Calculated properties

We ran LDA on wz-Ga0.75Sc0.25N with a cation-site B concentration of 12.5% (zero stress, single Ga30Sc12B6N48 SQS, homogeneous polarization switching via the nonpolar h-BN-like phase) (remark: the same calculation in r2SCAN+rVV10 missed its lab check; real films switch at far lower fields) and found that its E_c (intrinsic, max. path slope, forward) is 24.9 MV/cm and its E_c (intrinsic, max. path slope, backward) is 25.1 MV/cm.
When SF4 adsorbed on bare α-Al2O3(0001) (coverage 0.73 per nm², reacted: split into SF3 (on O) and F (on Al), 1 S-F bond opened) is calculated with r2SCAN+rVV10 (remark: not checked against measurements; other products may be lower), the adsorption energy of the reacted state relative to the gas-phase molecule (negative if exothermic) is -2.05 eV.